Simulation summary

When Li2In (Cmcm) is calculated with DFT (PBEsol), the logarithmic mean energy of the phonons that couple is 13.4 meV, the London penetration depth without defects is 43 nm, the coherence length without defects is 5017 nm and the product of λ and the phonons' mean square energy is 193 meV².